SrV2O6 (C2/c), (001) surface, 5.6 Å film by PBEsol -> surface energy per unit area 0.35 J/m²